a vacant Si site near the boundary between SiO₂ and a Si(110) substrate (depth 8.6 Å in Si (interface 1), site coordinated by 4 Si) was studied in HSE06 hybrid DFT (remark: one site in one model; this method missed its lab check), where its vertical level above valence band of Si (charge +1 to 0) equals 0.30 eV, its relaxation energy after the vertical transition (charge +1 to 0) equals 0.22 eV, its vertical level above valence band of Si (charge 0 to +1) equals -0.30 eV, its relaxation energy after the vertical transition (charge 0 to +1) equals 0.38 eV and its mass-weighted displacement ΔQ between the charge states (+1/0) equals 8.9 amu^½ Å.